Simulation summary

Task: estimate the r²SCAN+rVV10 shifted to the HSE06 gap result for cubic Cl6K2S (Fm-3m, No. 225).
Answer: long-wavelength refractive index 2.19, electronic contribution to the dielectric constant 4.79, n at 589 nm 2.39, Abbe value 6.3, direct absorption edge (α = 1 μm⁻¹) 2.94 eV and calculated E_onset − Eg 0.32 eV

Q: What does r²SCAN shifted to the HSE06 gap give for orthorhombic B5Lu3O12 (Pmna, No. 53)?
A: The long-wavelength refractive index is 1.82, the electronic contribution to the dielectric constant is 3.31, the n at 589 nm is 1.83, the Δn(λ → ∞) is 0.035, the birefringence Δn at 589 nm is 0.036 and the Abbe value is 80.

Task: estimate the r²SCAN shifted to the HSE06 gap result for ternary skutterudite Ge3Ir2S3 (R-3).
Answer: long-wavelength refractive index 3.35, electronic contribution to the dielectric constant 11.2, n at 589 nm 3.81, Δn(λ → ∞) 0.004, birefringence Δn at 589 nm 0.024 and direct absorption edge (α = 1 μm⁻¹) 1.91 eV

Q: What does r²SCAN shifted to the HSE06 gap give for Sr2RhRuO8 (P1)?
A: The long-wavelength refractive index is 2.83, the electronic contribution to the dielectric constant is 8.03, the n at 589 nm is 3.03, the Δn(λ → ∞) is 1.123, the birefringence Δn at 589 nm is 1.207 and the direct absorption edge (α = 1 μm⁻¹) is 1.49 eV.